Calculated properties

HSE06 run on rhombohedral Gd4Si3O12 (R3) finished: energy of formation = -3.31 eV per atom